Computed values

At the GGA-PBEsol level, CoCuSnBi (space group P3m1) shows a density of states within about 0.2 eV of the Fermi level of 0.625 states/eV per atom, a mean Fermi velocity of 4.929 10⁵ m/s, a shear modulus (Hill average) of 45.60 GPa, a Young's modulus (Hill average) of 119.2 GPa, an elastic constant C11 of 154.9 GPa and an elastic constant C12 of 79.67 GPa. At the HSE level, a neutral tin antisite on the silicon site (next to 1 Ge and 3 Si) in Sn6GeSi3 (space group R3m) (30-atom cell, from the pure elements) (remark: doubtful: it includes the strain energy of another functional's geometry) shows a formation energy of -0.68 eV. According to HSE, gold incorporated on the nickel sublattice (site 2 of 2) in Ni2AgCuIn8 (space group P422) (1 in 4) has a density of states within about 0.4 eV of the Fermi level of 0.356 states/eV per atom. At the r²SCAN level, the (1 1 0) surface plane of BeCdSe2 (space group Pmc21) (13.5 Å film) shows an ionization potential of 5.97 eV. At the r²SCAN level, a neutral yttrium-site vacancy (site 3 of 3) in Y7Pt3 (space group P63mc) (40-atom cell) shows a largest shift of a host atom of 0.441 Å. According to r²SCAN, gold incorporated on the cadmium sublattice (site 1 of 3) in Cd3Zn2S4Te (space group C2) (1 in 9) (remark: doubtful) has a net spin moment of the cell of 0.500 μB and a largest spin moment on one atom of 0.096 μB. At the EAM (force field) level, W5Mo3 (space group R32) shows an elastic constant C44 of 147.5 GPa, a Poisson's ratio (Hill average) of 0.302, a longitudinal speed of sound in a polycrystal of 5.457 km/s, a transverse speed of sound in a polycrystal of 2.905 km/s and an elastic Debye temperature of 378.7 K. According to r²SCAN, the (0 0 1) surface plane of BaTeO4 (space group P21/c) (6.8 Å film) has a surface energy of 0.49 J/m². At the PBEsol+D3 level, the (1 0 0) surface plane of Al5P2AsSb2 (space group Imm2) (4.1 Å film) shows an ionization potential of 5.47 eV. According to r2SCAN+rVV10, neutral interstitial nitrogen in YNi4Zn8 (space group C2/m) (26-atom cell, from the pure elements) (remark: doubtful: it includes the strain energy of another functional's geometry) has a formation energy of 0.01 eV. According to GGA-PBEsol, the (10-10) surface of VAu3 (space group P63/mmc) (9.9 Å film) (remark: not the ground state) has a work function of 5.05 eV. According to HSE12, germanium incorporated on the gallium sublattice (site 2 of 8) in Ga8P5As3 (space group P3m1) (1 in 24) (remark: doubtful) has a net spin moment of the cell of 0.500 μB and a largest spin moment on one atom of 0.061 μB. At the rVV10 level, the (110) surface of MnAlSi (space group I4mm) (6.4 Å film) shows a surface energy of 1.91 J/m². According to HSE, a neutral Cu-on-Ge antisite (4-fold site) in Ba2Cu4SnGe3 (space group P-4m2) (30-atom cell, from the pure elements) (remark: doubtful: it includes the strain energy of another functional's geometry) has a formation energy of 0.38 eV. At the HSE level, a neutral indium-site vacancy (site 1 of 4) in In4Al4PAs7 (space group R3m) (48-atom cell) (remark: doubtful: a hybrid seldom loses a moment, so this one has probably kept a false state from its start) shows a calculated gap between filled and empty levels of 0.000 eV, a net spin moment of the cell of 0.000 μB and a largest spin moment on one atom of 0.426 μB. According to SCAN+rVV10, a neutral vanadium-site vacancy (site 1 of 2) in V2WMoTe8 (space group P3m1) (48-atom cell) (remark: doubtful: the moment doesn't fit the electron count, so bands are partly filled on this k-mesh) has a net spin moment of the cell of 5.224 μB and a largest spin moment on one atom of 1.294 μB. According to r²SCAN, Ta11TiAl3C9 (space group Cm) (close pair) has a shortest distance between the two Ti atoms of 3.023 Å. According to SCAN+rVV10, a freestanding sheet of LaBrI2 has an electron affinity of 3.58 eV. According to r2SCAN+rVV10, the (1 0 0) surface plane of beta-NiAs2 (4.7 Å film) (remark: doubtful: it includes the strain energy of another functional's geometry) has a surface energy of 1.66 J/m². At the PET-MAD-S 1.6 (machine-learned potential) level, K3ScH4F2 (space group P-1) (remark: doubtful: the cell and its end members may not have kept one structure) shows an energy of mixing from K3ScF6 and K3ScH6 in the C2/m structure of -9.759 meV/atom. At the r²SCAN level, the (0 1 0) surface plane of Ti3VC2N2 (space group C2/m) (4.5 Å film) shows a mean distance to the nearest neighbour of 2.016 Å, a distance between the film's outermost nuclei of 3.147 Å and a shortest distance between two atoms of 1.968 Å. According to HSE, Al5P4Sb (space group C2/m) has a density of states within about 0.4 eV of the Fermi level of 0.183 states/eV per atom. According to r²SCAN, tin incorporated on the aluminum sublattice (8-fold site) in NbRh2Al3 (space group P4/mmm) (1 in 12) has a lattice constant a of 2.970 Å, a lattice constant c of 9.985 Å, a mean distance from the doped site to its 8 nearest neighbours of 2.644 Å and a change in volume per atom of 2.288 %. According to DFT-LDA, the (1 0 0) surface plane of In3Al2P5 (space group C2/m) (16.2 Å film) has a surface energy of 0.97 J/m². According to r²SCAN, beryllium incorporated on the copper sublattice (site 1 of 2) in Cu3Nb2O8 (space group P-1) (1 in 6) (remark: not the ground state) has a substitution energy of -3.05 eV. At the GGA-PBEsol level, the (11-20) surface plane of Ca2H3Br (space group P-3m1) (11.6 Å film) shows a calculated band gap of 1.95 eV. At the r²SCAN level, the (1 1 0) surface plane of Cs2AgRhF6 (space group Fm-3m) (12.4 Å film) shows an electron affinity of 3.99 eV. According to HSE, calcium incorporated on the sodium sublattice in NaLa2RuO6 (space group P21/c) (1 in 4) (remark: not the ground state; doubtful: the cell's symmetry or starting geometry may have kept it from a lower structure) has a substitution energy of -2.31 eV. According to MS1, a neutral nickel-site vacancy (12-fold site) in Ni6In2C (space group P4/mmm) (36-atom cell, from the pure elements) (remark: doubtful: it includes the strain energy of another functional's geometry) has a formation energy of 0.59 eV. According to DFT-LDA, MgSc2Pt2 (space group P4/mbm) has a volume of 18.1 Å³ per atom. According to N12-SX, the (1 0 0) surface plane of HfTi2SiO8 (space group Imm2) (9.6 Å film) has an electron affinity of 5.62 eV. According to r²SCAN, hafnium incorporated on the molybdenum sublattice in Ta7Mo (space group P4/mmm) (1 in 4) has a substitution energy of 0.57 eV.